{"formula": "Au4MnO4", "sg": "I-42m", "case": "+0.75% uniaxial strain along [001]", "xc": "DFT-PBE", "mean density of states in a window of roughly ±0.2 eV centred on EF [states/eV per atom]": 0.404, "spin polarization P close to the Fermi level [%]": 61.13, "highest spin moment of any atom [μ_B]": 0.637, "elastic strain energy [meV atom⁻¹]": 0.098, "uniaxial stress (+ tensile, − compressive) [GPa]": 0.416}
{"formula": "trigonal ordered In0.5Ga0.5N", "sg": "P3m1, #156", "xc": "DFT-PBE", "heat of formation [eV per atom]": -0.13}
{"formula": "tetragonal PbZr2SiO8", "sg": "I-4m2, #119", "case": "+0.8% [001] uniaxial strain", "xc": "DFT-PBEsol", "elastic strain energy [meV atom⁻¹]": 0.750, "uniaxial stress (+ tensile, − compressive) [GPa]": 2.456}
{"formula": "hexagonal CuNb", "sg": "P6_3/mmc, #194", "xc": "PW91", "average Fermi velocity [10⁵ m/s]": 2.551}